Relaxed structures from a DFT study of the etch step (*Ge)(*Si)GeF2 + HF(g) → (*Ge)GeF3 + *SiH (HF breaking the Ge-Si back bond; once the site has reacted with 1 F2) on Si0.5Ge0.5(100)-(2×1), with one F on each dimer atom

They can include metastable forms, forms that only their symmetry keeps from distorting, and reference structures, such as a clean host or a free molecule. Many lattices were held, and may come from another functional. Learned potentials proposed many of the starting structures, and made any amorphous part.

A slab (11 F, 28 Ge, 17 H and 28 Si atoms), relaxed in r2SCAN+rVV10 with the first 32 atoms held:
84
Lattice="11.0667 0 0 0 11.0667 0 0 0 25" pbc="T T F"
H 3.598 0.842 6.015
H 9.121 0.841 6.005
H 4.704 1.916 6.021
H 10.257 1.954 6.036
H 0.807 3.582 6.037
H 6.372 3.599 6.016
H 1.93 4.685 6.029
H 7.483 4.721 6.046
H 9.133 6.326 6.044
H 3.584 6.371 6
H 4.724 7.489 6.036
H 10.237 7.505 6.044
H 0.831 9.102 6.049
H 6.342 9.119 6.042
H 1.928 10.234 6.016
H 7.467 10.225 6.018
Ge 2.767 0 6.959
Ge 8.3 0 6.959
Si 0 2.767 6.959
Ge 5.533 2.767 6.959
Ge 2.767 5.533 6.959
Si 8.3 5.533 6.959
Si 0 8.3 6.959
Si 5.533 8.3 6.959
Si 1.383 1.383 8.343
Ge 6.917 1.383 8.343
Si 4.15 4.15 8.343
Ge 9.683 4.15 8.343
Si 1.383 6.917 8.343
Si 6.917 6.917 8.343
Ge 4.15 9.683 8.343
Ge 9.683 9.683 8.343
Si 2.73 2.803 9.655
Si 0.048 5.531 9.709
Ge 5.534 5.527 9.734
Ge 2.751 8.276 9.745
Si 8.284 8.286 9.705
Si 5.541 11.052 9.716
Ge 11.058 0.042 9.765
Ge 8.322 2.748 9.792
Ge 4.129 1.417 10.995
Si 1.358 4.111 11.083
Si 6.943 4.173 11.091
Ge 9.721 6.929 11.075
Ge 6.887 9.641 11.14
Si 1.424 9.727 11.067
Si 9.697 1.391 11.222
Ge 4.143 6.905 11.225
Si 2.766 0.032 12.363
Ge 5.542 2.783 12.422
Si 8.284 5.554 12.403
Si 0.028 2.775 12.526
Ge 0.068 8.408 12.492
Ge 2.727 5.415 12.582
Si 5.522 8.296 12.624
Ge 8.3 11.035 12.598
Si 1.422 1.341 13.789
Si 4.092 9.787 13.786
Ge 9.601 4.146 13.857
Ge 1.231 6.799 13.942
Si 6.931 6.834 13.859
Si 9.711 9.645 13.947
Ge 6.804 1.348 13.965
Ge 4.207 4.089 14.014
H 2.992 9.112 14.525
Si 0.046 0.01 15.149
Ge 3.244 2.154 15.142
Ge 7.72 3.271 15.129
Ge 8.767 7.751 15.094
Si 4.966 0.396 15.154
Si 6.053 5.08 15.164
Si 10.436 5.943 15.154
F 4.397 7.356 15.51
Ge 2.698 7.086 15.874
F 10.218 0.996 16.019
F 0.968 10.22 16.123
F 2.802 5.444 16.434
F 5.335 11.01 16.636
F 5.836 5.407 16.704
F 10.845 5.612 16.659
F 8.304 8.191 16.721
F 2.697 2.457 16.77
F 8.184 2.968 16.784
F 2.44 8.045 17.265

A slab (11 F, 28 Ge, 17 H and 28 Si atoms), relaxed in r2SCAN+rVV10 with the first 32 atoms held:
84
Lattice="11.0667 0 0 0 11.0667 0 0 0 25" pbc="T T F"
H 3.598 0.842 6.015
H 9.121 0.841 6.005
H 4.704 1.916 6.021
H 10.257 1.954 6.036
H 0.807 3.582 6.037
H 6.372 3.599 6.016
H 1.93 4.685 6.029
H 7.483 4.721 6.046
H 9.133 6.326 6.044
H 3.584 6.371 6
H 4.724 7.489 6.036
H 10.237 7.505 6.044
H 0.831 9.102 6.049
H 6.342 9.119 6.042
H 1.928 10.234 6.016
H 7.467 10.225 6.018
Ge 2.767 0 6.959
Ge 8.3 0 6.959
Si 0 2.767 6.959
Ge 5.533 2.767 6.959
Ge 2.767 5.533 6.959
Si 8.3 5.533 6.959
Si 0 8.3 6.959
Si 5.533 8.3 6.959
Si 1.383 1.383 8.343
Ge 6.917 1.383 8.343
Si 4.15 4.15 8.343
Ge 9.683 4.15 8.343
Si 1.383 6.917 8.343
Si 6.917 6.917 8.343
Ge 4.15 9.683 8.343
Ge 9.683 9.683 8.343
Si 2.735 2.788 9.675
Si 0.049 5.527 9.698
Ge 5.534 5.534 9.739
Ge 2.754 8.279 9.747
Si 8.273 8.291 9.686
Si 5.533 11.055 9.717
Ge 11.065 0.044 9.77
Ge 8.321 2.749 9.788
Ge 4.102 1.363 11.042
Ge 9.68 6.908 11.025
Si 1.376 4.134 11.082
Si 6.931 4.158 11.09
Si 1.403 9.701 11.077
Ge 6.901 9.66 11.124
Si 9.703 1.403 11.22
Ge 4.158 6.932 11.234
Ge 5.529 2.768 12.419
Si 8.286 5.54 12.39
Ge 0.008 8.354 12.433
Si 2.743 11.014 12.445
Si 0.042 2.796 12.51
Ge 2.719 5.469 12.587
Si 5.565 8.326 12.625
Ge 8.295 11.056 12.593
Si 1.417 1.361 13.786
Si 6.963 6.847 13.847
Ge 9.664 4.202 13.858
Ge 1.273 6.915 13.945
Si 9.716 9.652 13.907
Si 4.175 9.79 13.894
Ge 6.837 1.397 13.975
Ge 4.217 4.125 13.976
Si 0.012 0.046 15.117
Ge 3.244 2.205 15.109
Ge 7.761 3.335 15.119
Si 6.057 5.112 15.145
Ge 8.826 7.742 15.055
Si 4.999 0.49 15.199
Si 10.538 5.99 15.173
Ge 2.956 8.168 15.177
F 4.111 6.822 15.286
F 10.142 1.004 15.977
F 5.973 8.74 16.077
F 0.929 10.277 16.118
H 6.762 8.581 16.581
F 5.313 0.219 16.734
F 2.695 2.574 16.729
F 5.866 5.435 16.691
F 10.882 5.598 16.676
F 8.312 8.174 16.723
F 8.2 3.019 16.781
F 2.709 8.451 16.857

A slab (11 F, 28 Ge, 17 H and 28 Si atoms), relaxed in r2SCAN+rVV10 with the first 32 atoms held:
84
Lattice="11.0667 0 0 0 11.0667 0 0 0 25" pbc="T T F"
H 3.598 0.842 6.015
H 9.121 0.841 6.005
H 4.704 1.916 6.021
H 10.257 1.954 6.036
H 0.807 3.582 6.037
H 6.372 3.599 6.016
H 1.93 4.685 6.029
H 7.483 4.721 6.046
H 9.133 6.326 6.044
H 3.584 6.371 6
H 4.724 7.489 6.036
H 10.237 7.505 6.044
H 0.831 9.102 6.049
H 6.342 9.119 6.042
H 1.928 10.234 6.016
H 7.467 10.225 6.018
Ge 2.767 0 6.959
Ge 8.3 0 6.959
Si 0 2.767 6.959
Ge 5.533 2.767 6.959
Ge 2.767 5.533 6.959
Si 8.3 5.533 6.959
Si 0 8.3 6.959
Si 5.533 8.3 6.959
Si 1.383 1.383 8.343
Ge 6.917 1.383 8.343
Si 4.15 4.15 8.343
Ge 9.683 4.15 8.343
Si 1.383 6.917 8.343
Si 6.917 6.917 8.343
Ge 4.15 9.683 8.343
Ge 9.683 9.683 8.343
Si 2.736 2.788 9.675
Si 0.05 5.528 9.698
Ge 5.534 5.534 9.74
Ge 2.754 8.279 9.747
Si 8.273 8.291 9.686
Si 5.533 11.055 9.717
Ge 11.065 0.044 9.771
Ge 8.321 2.748 9.787
Ge 4.103 1.363 11.041
Ge 9.682 6.909 11.026
Si 1.377 4.136 11.082
Si 6.931 4.157 11.089
Si 1.403 9.7 11.078
Ge 6.9 9.66 11.124
Si 9.702 1.404 11.219
Ge 4.159 6.933 11.234
Ge 5.53 2.767 12.419
Si 8.286 5.54 12.388
Ge 0.01 8.352 12.437
Si 2.742 11.017 12.444
Si 0.04 2.799 12.507
Ge 2.721 5.472 12.587
Si 5.564 8.328 12.627
Ge 8.293 11.057 12.593
Si 1.415 1.366 13.782
Si 6.965 6.846 13.844
Ge 9.662 4.202 13.856
Si 9.714 9.654 13.906
Si 4.173 9.794 13.894
Ge 6.837 1.397 13.978
Ge 4.22 4.126 13.974
Ge 1.278 6.914 13.951
Si 0.04 0.021 15.113
Ge 3.242 2.209 15.104
Ge 7.762 3.335 15.122
Si 6.058 5.113 15.146
Ge 8.828 7.741 15.052
Si 4.996 0.493 15.201
Si 10.539 5.988 15.172
Ge 2.963 8.169 15.181
F 4.133 6.831 15.26
F 6 8.781 16.042
F 1.004 10.206 16.033
F 10.217 0.938 16.06
H 6.778 8.605 16.558
F 5.302 0.229 16.739
F 2.689 2.581 16.722
F 5.865 5.438 16.691
F 10.878 5.591 16.676
F 8.313 8.171 16.72
F 8.214 3.006 16.778
F 2.748 8.418 16.871

A slab (11 F, 28 Ge, 17 H and 28 Si atoms), relaxed in r2SCAN+rVV10 with the first 32 atoms held:
84
Lattice="11.0667 0 0 0 11.0667 0 0 0 25" pbc="T T F"
H 3.598 0.842 6.015
H 9.121 0.841 6.005
H 4.704 1.916 6.021
H 10.257 1.954 6.036
H 0.807 3.582 6.037
H 6.372 3.599 6.016
H 1.93 4.685 6.029
H 7.483 4.721 6.046
H 9.133 6.326 6.044
H 3.584 6.371 6
H 4.724 7.489 6.036
H 10.237 7.505 6.044
H 0.831 9.102 6.049
H 6.342 9.119 6.042
H 1.928 10.234 6.016
H 7.467 10.225 6.018
Ge 2.767 0 6.959
Ge 8.3 0 6.959
Si 0 2.767 6.959
Ge 5.533 2.767 6.959
Ge 2.767 5.533 6.959
Si 8.3 5.533 6.959
Si 0 8.3 6.959
Si 5.533 8.3 6.959
Si 1.383 1.383 8.343
Ge 6.917 1.383 8.343
Si 4.15 4.15 8.343
Ge 9.683 4.15 8.343
Si 1.383 6.917 8.343
Si 6.917 6.917 8.343
Ge 4.15 9.683 8.343
Ge 9.683 9.683 8.343
Si 2.735 2.789 9.674
Si 0.048 5.528 9.698
Ge 5.535 5.534 9.74
Ge 2.754 8.279 9.746
Si 8.272 8.292 9.686
Si 5.533 11.056 9.718
Ge 11.065 0.044 9.77
Ge 8.321 2.748 9.788
Ge 4.102 1.366 11.041
Ge 9.681 6.911 11.026
Si 1.375 4.134 11.082
Si 6.932 4.157 11.091
Si 1.403 9.701 11.076
Ge 6.902 9.663 11.124
Si 9.702 1.403 11.22
Ge 4.16 6.933 11.233
Ge 5.528 2.768 12.421
Si 8.288 5.54 12.39
Ge 0.009 8.355 12.434
Si 2.743 11.017 12.441
Si 0.042 2.795 12.509
Ge 2.722 5.468 12.583
Si 5.565 8.33 12.624
Ge 8.296 11.056 12.596
Si 1.417 1.36 13.785
Si 6.964 6.849 13.843
Ge 9.661 4.198 13.858
Ge 1.272 6.908 13.938
Si 9.719 9.652 13.91
Si 4.172 9.794 13.89
Ge 6.832 1.392 13.979
Ge 4.217 4.128 13.978
Si 11.057 0.071 15.12
Ge 3.24 2.209 15.108
Ge 7.757 3.333 15.117
Si 6.059 5.113 15.142
Ge 8.825 7.742 15.055
Si 4.99 0.49 15.204
Si 10.537 5.987 15.17
Ge 2.948 8.172 15.165
F 4.115 6.842 15.302
F 10.09 1.056 15.916
F 6.003 8.793 16.034
F 0.871 10.342 16.18
H 6.782 8.615 16.548
F 5.292 0.225 16.743
F 2.684 2.582 16.725
F 5.872 5.439 16.688
F 10.891 5.595 16.672
F 8.307 8.172 16.724
F 8.187 3.031 16.783
F 2.685 8.483 16.839

A slab (11 F, 28 Ge, 17 H and 28 Si atoms), relaxed in r2SCAN+rVV10 with the first 32 atoms held:
84
Lattice="11.0667 0 0 0 11.0667 0 0 0 25" pbc="T T F"
H 3.598 0.842 6.015
H 9.121 0.841 6.005
H 4.704 1.916 6.021
H 10.257 1.954 6.036
H 0.807 3.582 6.037
H 6.372 3.599 6.016
H 1.93 4.685 6.029
H 7.483 4.721 6.046
H 9.133 6.326 6.044
H 3.584 6.371 6
H 4.724 7.489 6.036
H 10.237 7.505 6.044
H 0.831 9.102 6.049
H 6.342 9.119 6.042
H 1.928 10.234 6.016
H 7.467 10.225 6.018
Ge 2.767 0 6.959
Ge 8.3 0 6.959
Si 0 2.767 6.959
Ge 5.533 2.767 6.959
Ge 2.767 5.533 6.959
Si 8.3 5.533 6.959
Si 0 8.3 6.959
Si 5.533 8.3 6.959
Si 1.383 1.383 8.343
Ge 6.917 1.383 8.343
Si 4.15 4.15 8.343
Ge 9.683 4.15 8.343
Si 1.383 6.917 8.343
Si 6.917 6.917 8.343
Ge 4.15 9.683 8.343
Ge 9.683 9.683 8.343
Si 2.73 2.803 9.656
Si 0.047 5.532 9.708
Ge 5.535 5.526 9.733
Ge 2.751 8.275 9.745
Si 8.283 8.287 9.705
Si 5.542 11.053 9.716
Ge 11.058 0.043 9.765
Ge 8.322 2.749 9.791
Ge 4.131 1.419 10.996
Si 1.358 4.113 11.082
Si 6.944 4.174 11.092
Ge 9.72 6.929 11.074
Ge 6.887 9.642 11.14
Si 1.424 9.728 11.066
Si 9.697 1.393 11.221
Ge 4.145 6.905 11.223
Si 2.768 0.032 12.362
Ge 5.542 2.785 12.424
Si 8.287 5.553 12.404
Si 0.029 2.777 12.526
Ge 0.066 8.41 12.488
Ge 2.728 5.415 12.581
Si 5.522 8.296 12.622
Ge 8.302 11.037 12.596
Si 1.426 1.344 13.786
Si 4.095 9.789 13.785
Ge 9.603 4.146 13.861
Ge 1.228 6.8 13.935
Si 6.934 6.836 13.856
Si 9.714 9.649 13.945
Ge 6.807 1.351 13.965
Ge 4.208 4.091 14.017
H 2.998 9.12 14.533
Si 0.042 0.022 15.145
Ge 3.247 2.153 15.143
Ge 7.719 3.274 15.132
Ge 8.767 7.756 15.09
Si 4.971 0.397 15.153
Si 6.054 5.085 15.163
Si 10.435 5.948 15.154
F 4.402 7.34 15.475
Ge 2.699 7.108 15.857
F 10.206 1.017 15.998
F 0.955 10.242 16.135
F 2.783 5.48 16.457
F 5.341 11.007 16.633
F 5.839 5.412 16.704
F 10.839 5.626 16.662
F 8.307 8.192 16.719
F 2.698 2.451 16.771
F 8.182 2.969 16.786
F 2.472 8.111 17.222

A slab (11 F, 28 Ge, 17 H and 28 Si atoms), relaxed in r2SCAN+rVV10 with the first 32 atoms held:
84
Lattice="11.0667 0 0 0 11.0667 0 0 0 25" pbc="T T F"
H 3.598 0.842 6.015
H 9.121 0.841 6.006
H 4.704 1.916 6.021
H 10.257 1.954 6.036
H 0.807 3.582 6.037
H 6.372 3.599 6.017
H 1.93 4.685 6.029
H 7.483 4.721 6.046
H 9.133 6.326 6.044
H 3.584 6.371 6
H 4.724 7.488 6.036
H 10.237 7.505 6.044
H 0.831 9.102 6.049
H 6.342 9.119 6.042
H 1.928 10.234 6.017
H 7.467 10.225 6.018
Ge 2.767 0 6.959
Ge 8.3 0 6.959
Si 0 2.767 6.959
Ge 5.533 2.767 6.959
Ge 2.767 5.533 6.959
Si 8.3 5.533 6.959
Si 0 8.3 6.959
Si 5.533 8.3 6.959
Si 1.383 1.383 8.343
Ge 6.917 1.383 8.343
Si 4.15 4.15 8.343
Ge 9.683 4.15 8.343
Si 1.383 6.917 8.343
Si 6.917 6.917 8.343
Ge 4.15 9.683 8.343
Ge 9.683 9.683 8.343
Si 2.729 2.803 9.656
Si 0.047 5.533 9.71
Ge 5.534 5.527 9.734
Ge 2.751 8.275 9.746
Si 8.283 8.286 9.705
Si 5.542 11.052 9.716
Ge 11.058 0.043 9.766
Ge 8.322 2.749 9.792
Ge 4.131 1.418 10.996
Si 1.358 4.112 11.083
Si 6.944 4.174 11.093
Ge 9.721 6.931 11.077
Ge 6.887 9.641 11.141
Si 1.424 9.728 11.068
Si 9.697 1.392 11.222
Ge 4.145 6.906 11.225
Si 2.769 0.032 12.363
Ge 5.541 2.785 12.424
Si 8.287 5.554 12.406
Si 0.03 2.776 12.527
Ge 0.067 8.411 12.493
Ge 2.728 5.416 12.583
Si 5.523 8.296 12.625
Ge 8.301 11.035 12.597
Si 1.426 1.342 13.785
Si 4.093 9.787 13.788
Ge 9.605 4.145 13.863
Ge 1.231 6.8 13.94
Si 6.933 6.835 13.861
Ge 6.804 1.349 13.963
Ge 4.208 4.091 14.018
Si 9.713 9.649 13.952
H 2.994 9.114 14.53
Si 0.048 0.017 15.149
Ge 3.245 2.155 15.142
Ge 7.719 3.27 15.13
Ge 8.768 7.753 15.098
Si 4.969 0.397 15.154
Si 6.056 5.081 15.167
Si 10.439 5.945 15.159
F 4.4 7.349 15.501
Ge 2.698 7.094 15.871
F 10.218 1.011 16.009
F 0.966 10.234 16.132
F 2.797 5.458 16.448
F 5.341 11.012 16.635
F 5.84 5.406 16.708
F 10.849 5.62 16.665
F 8.308 8.185 16.728
F 2.696 2.453 16.77
F 8.178 2.961 16.784
F 2.45 8.069 17.253
